According to r2SCAN+rVV10, a surface O atom (bonded to 2 Zn, and to Al of the adsorbate; 1.5 Å below the adsorbate-free surface's top heavy atom) beside the adsorbed product of the step AlMe2* → AlMe* + Me* (earlier: AlMe3 monomer dissociates at its bond to Me) on bare a-InGaZnO4 (surface concentration Γ = 0.86 nm⁻²) (remark: one small patch, and a learned potential made the glass; the product may have lower forms) has a bonded O–Zn distance of 1.93 Å and a distance from surface O to the bonded Al atom of the adsorbate of 1.72 Å. According to r2SCAN+rVV10, a surface O atom (bonded to Zn, and to Hf of the adsorbate; accepting an H bond from O; 0.5 Å above the adsorbate-free surface's top heavy atom) beside the adsorbed product of the step O-H* + Hf(NMe2)4 → O-Hf(NMe2)3* + HNMe2 on hydroxylated wurtzite ZnO(0001) surface with 5.6 OH per nm² in bridge sites (surface concentration Γ = 0.92 nm⁻²) (remark: the slab has an unscreened polarization field; the product may have lower forms) has a bonded O–Zn distance of 1.93 Å, a distance from surface O to the bonded Hf atom of the adsorbate of 1.88 Å and a H···acceptor distance of the hydrogen bond accepted from O of 1.97 Å.